Calculated properties

r²SCAN+rVV10 predicts that a shorted thin-film capacitor of wurtzite-structured Ga0.67Sc0.33N(0001) with Ru-terminated RuAl(001) as top and bottom electrodes (8 cation planes thick, ordered alloy with zigzag chains of the rarer cation, CsCl-type RuAl strained to fit the film, single domain, at the interface that the polarization points toward) (remark: not checked against measurements; an interface reacted) has an areal density of contacts between nitrogen in the film and aluminum in the electrode of 1.2 per nm², a d_min(N_film–Al_electrode) of 1.98 Å, an average contact length d_avg from nitrogen in the film to aluminum in the electrode of 1.98 Å, an areal density of contacts between nitrogen in the film and ruthenium in the electrode of 11.7 per nm², a d_min(N_film–Ru_electrode) of 2.02 Å and an average contact length d_avg from nitrogen in the film to ruthenium in the electrode of 2.32 Å.